First-principles data

- CuAl4MnSe8 (R3m): r²SCAN+rVV10 magnetization M 0.29 μB/atom
- Ca2P2O7 (C2/m): r²SCAN me* 0.53 m₀
- CuAgWNb (Pmm2): MS-B86bl density of states within about 0.2 eV of the Fermi energy 0.682 states/eV per atom, mean Fermi speed 4.288 10⁵ m/s
- VRe (P21/m): r²SCAN formation energy from the elements -0.34 eV/atom
- PtCo2Fe5 (R3m), +3% isotropic strain within the (0001) plane: r²SCAN density of states within about 0.2 eV of the Fermi energy 0.582 states/eV per atom, spin polarization P close to the Fermi level -51.48 %, largest atomic spin magnetic moment 3.126 μB, energy difference ΔE with respect to the unstrained lattice 25.62 meV per atom, average in-plane normal stress (+ tensile, − compressive) 10.82 GPa
- Mg2CrTaN4 (P2/m): r²SCAN hole effective mass (harmonic mean over directions) 1.076 m₀, largest atomic spin magnetic moment 2.725 μB
- Al5P2AsSb2 (Imm2), at 1.5 gigapascals: r²SCAN (remark: doubtful) me* 0.29 m₀
- ZrTaCSn (P3m1): PBEsol formation energy from the elements -0.67 eV/atom
- Si2H2Cl4 (P2_1/c), at 2 gigapascals: r²SCAN calculated bandgap energy 4.95 eV
- PtIn2SnO6 (R3): r²SCAN calculated bandgap energy 0.00 eV
- C2Cl16Si6 (P-1), at 3 gigapascals: HSE06+D3(BJ) V/N 20.9 Å³/atom
- CuLi2PS4 (I-42m): PBEsol hole effective mass (harmonic mean over directions) 2.022 m₀
- C12H8N2O4 (P-1): r²SCAN+D3(BJ) (remark: doubtful) hole effective mass (harmonic mean over directions) 4.924 m₀
- ordered SnS1.5Se0.5 (C2/m), +2% biaxial (001) strain at constant perpendicular cell length: rev-vdW-DF2 energy difference ΔE with respect to the unstrained lattice 5.358 meV per atom, average in-plane normal stress (+ tensile, − compressive) 1.771 GPa
- Ti5WMn4 (P4/mmm), at 4 GPa: r²SCAN unit-cell parameter a 2.953 angstrom, c lattice constant 15.28 angstrom, ρ_calc 8.012 g/cm3, mean nearest-neighbour distance 2.551 angstrom, shortest center-to-vertex distance in the Ti coordination polyhedron 2.500 angstrom, maximum first-shell bond length around titanium 2.953 angstrom
- Cd7ZnSeTe7 (Pmm2): HSE06 calculated bandgap energy 1.36 eV